DFT results

zincblende SiC, beryllium dopant on a carbon site by DD-RSH-CAM (remark: a charge may not be stable) → (1+/0) charge transition level above the VBM 1.38 eV, (1+/0) charge transition level below the CBM 1.07 eV